DFT results

Within HSE06 hybrid DFT, Pb2HfZrO6 [P1] (pressurized to 1.5 GPa) is found to have a calculated smallest valence-to-conduction band gap at the same k-point of 4.155 eV.